Computed values

| compound | symmetry | case | experiment | method | remark | result |
|---|---|---|---|---|---|---|
| 5-layer stack of WS2 in AbA CaC BcB AbA BaB stacking | - | atomic planes listed from the bottom, A/B/C for anions and a/b/c for cations | - | rev-vdW-DF2 with spin-orbit coupling | not checked against measurements | VBM at Γ relative to the vacuum level above -5.266 eV; fraction of the VBM state localized on layer 1 from the bottom 17 %; fraction of the VBM state localized on layer 2 from the bottom 45 %; fraction of the VBM state localized on layer 3 from the bottom 29 %; fraction of the VBM state localized on layer 4 from the bottom 8 %; fraction of the VBM state localized on layer 5 from the bottom 1 % |
| fluorite CeO$_2$ | - | interstitial Mo atom ($\mathrm{Mo_{i}}$) | - | HSE | this charge state isn't settled | r$_{min}$(Mo–O), charge state q = +6 1.80 Å; r$_{min}$(Mo–O), charge state q = +4 2.12 Å; r$_{min}$(Mo–O), charge state q = +3 2.17 Å; r$_{min}$(Mo–O), charge state q = +2 2.21 Å |
| Mo | Im-3m | neutral Mo vacancy | Mo (bcc, Im-3m): vacancy formation energy 3.2 eV (monovacancy, quenching) | r²SCAN | not checked against measurements | ΔE$_f$ 3.09 eV |
| a-In–Ga–Zn–O with cation ratio In:Ga:Zn = 3:1:2 | - | O atom (neighbours In at 2.13 Å (which has 6 O), In at 2.15 Å (6 O), In at 2.18 Å (5 O)), quenched sample no. 2, free of defects, convolved with a 1 eV broadening function, energies calibrated on the observed peak of ZnO | - | r2SCAN with a full core hole | not checked against measurements; a learned potential made the glass | X-ray absorption cross-section σ at O K-edge peak 1 of 3 0.85 Mb; cross section at the 2nd of 3 maxima in the O K-edge NEXAFS 0.71 Mb; O K-edge absorption cross section at the 3rd of 3 peaks 0.78 Mb |
| amorphous porous organosilicate (SiCOH) with a 2:3 molar ratio of methyl groups to silicon (Si$_{27}$C$_{18}$O$_{45}$H$_{54}$ structural model) | - | reaction Si-CH3 + HCl → Si-Cl + CH4 of one molecule with one Si-CH3 bond, at one 1.84 Å bond picked for a low transition state, with the attacked Si bonded to O at 1.61, O at 1.63, O at 1.63 and C at 1.84 Å, and the leaving C to 3 H and 1 Si at angles of 111°, 111° and 112° to the bond | - | r2SCAN+rVV10 | this method missed its lab check on reaction energies; the glass is a bond-switching model | final-state energy relative to the free reactant molecule and pristine glass (by-product in the gas phase, negative if exoergic) -1.09 eV |
| Au_S in free-standing monolayer 1T-SnS$_2$ | - | - | - | dielectric-dependent range-separated hybrid r2SCAN | such values missed their lab check | (+/0) charge transition level above the VBM 2.53 eV; donor ionization energy (+/0) 1.06 eV; Fermi-level position of the +1/0 charge-state transition, with the vacuum level as zero -5.50 eV |
| Ga$_{16}$Co$_3$Y$_4$ | No. 123 | structure optimized with r2SCAN | - | HSE06 + Boltzmann transport with a constant relaxation time | the same calculation in r2SCAN missed its lab check on Hall coefficients for a constant mean free path; so anisotropic that a polycrystal's value can lie far from the mean | ordinary R$_H$ (B ∥ a, B → 0, 295 K) -14.3 ×10⁻¹⁰ m³/C; R$_H$ (ordinary, B → 0, B ∥ c, T = 295 K, negative if electron-like) 1.19 ×10⁻¹⁰ m³/C; ordinary R$_H$ at 295 K (low-field limit, directional average, negative if electron-like) -9.13 ×10⁻¹⁰ m³/C |
| the gas-phase dissociation BF3(NHMe2) → BF2(NHMe2) + F | - | - | - | PBE0-D3(BJ)//ωB97X-D3(BJ) | not checked against measurements | bond dissociation energy D_0 7.14 eV |
| Hf$_2$Si$_2$O$_5$N$_2$ with an amorphous structure | - | reaction Si-N + HF → Si-F + H-N of one molecule with one Si-N bond, at one 1.71 Å bond picked for a low transition state, with the attacked Si bonded to 1 O and 3 N, and the leaving N to 1 Si and 2 Hf at angles of 122° and 130° to the bond | - | PBE0-D3(BJ) on r2SCAN+rVV10 geometries | the same calculation in r2SCAN+rVV10 missed its lab check on reaction energies; a learned potential made the glass; the search is unsure in glasses with a metal; the molecule splits at another bond first; the attacked bond doesn't fully break | ΔE$_{rxn}$ (vs. free molecule + empty glass, negative = favourable) -1.02 eV |
| RhSi | No. 198 | unsupported (111) film with a thickness of 1.08 nm, made, Rh-terminated upper face with the next Si layer 0.81 Å below the cut, dissimilar lower face, 16 atomic layers | - | RPBE on rescaled r2SCAN geometries | this method missed its lab check on elements' work functions | mean work function φ (upper and lower surfaces) 4.69 eV |
| HfZrO4 | P-1 | C on Hf's site, an ordered alloy, with the pure elements as reservoirs | - | HSE | a hybrid suits this metal reservoir poorly; not checked against measurements | formation energy with the Fermi level at midgap 8.88 eV; equilibrium charge state for a mid-gap Fermi level 0.00 e; formation energy at the VBM for charge state 0 8.88 eV; formation energy at the VBM for charge state -1 13.60 eV; formation energy at the VBM for charge state -2 18.34 eV |
| GaAs | F-43m | ordered alloy with Be on 1 of 8 Ga sites, neutral Ga7BeAs8 cell of symmetry F-43m, in shear on (111) along [11-2], other stresses relaxed | - | GGA-PBEsol | - | Cauchy shear stress at 1.4% shear strain 0.41 GPa; Cauchy shear stress at 3.5% shear strain 1.00 GPa; Cauchy shear stress at 7% shear strain 1.89 GPa; Cauchy shear stress at 10.5% shear strain 2.73 GPa; Cauchy shear stress at 14% shear strain 3.45 GPa; Cauchy shear stress at 17.5% shear strain 4.06 GPa |
| amorphous InGaZnO4 of low density (5.24 g/cm³) | - | O atom (bonded to 2 Ga and 2 Zn; 2.85 Å from the defect) at an O vacancy holding one H (charge -1; as H on metal; the missing O was bonded to 2 Ga and 1 Zn; nearest metals Ga at 1.8 Å, Zn at 2.0 Å, Ga at 2.8 Å, Zn at 3.1 Å and Zn at 3.6 Å) | - | LAK on r2SCAN geometries | such values missed their lab check; a learned potential made the glass; it may ionize in a larger cell; metals trap two of the electrons, and in HSE06 such forms are almost never as stable as charge +1 | ¹⁷O QCC (C_Q) 2.16 MHz |
| the reaction AlCl3* + NiCl2* → AlCl4* + NiCl* on Al/Ni-terminated NiAl(110) | - | - | - | harmonic transition-state theory on optB88-vdW//rev-vdW-DF2 | the same calculation in rev-vdW-DF2 missed its lab check on barriers; only an estimate, as no saddle converged; further bonds break past the saddle | log10 k$_{fwd}$ (s⁻¹ per site, unit coverages) at 200 °C 7.7; log10 k$_{fwd}$ (s⁻¹ per site, unit coverages) at 300 °C 8.4; log10 k$_{fwd}$ (s⁻¹ per site, unit coverages) at 400 °C 8.9; log₁₀(k_−1/s⁻¹), reverse step, per site with θ = 1 for each reacting adsorbate, T = 300 °C 12.4 |
| Ti(CH3)(NH2)Cl3 adsorbed on N/Ti-terminated TiN(100) | - | - | - | r2SCAN+rVV10//rev-vdW-DF2 | the same calculation in rev-vdW-DF2 missed its lab check | energy of formation from Ti(s), CH$_4$(g), HCl(g), NH$_3$(g) and H$_2$(g) -7.76 eV |
| electron-impact dissociative attachment of SiHCl$_2$I gas forming SiCl$_2$I and H⁻ | - | - | - | ωB97M-V//ωB97X-D3(BJ) | not checked against measurements | thermodynamic energy threshold E$_{thr}$ at 0 K 3.02 eV |